| Compound | Space group | Functional | Calculated E_g [eV] |
|---|---|---|---|
| LaZn2AlGe | No. 129 | DFT-r2SCAN | 0.00 |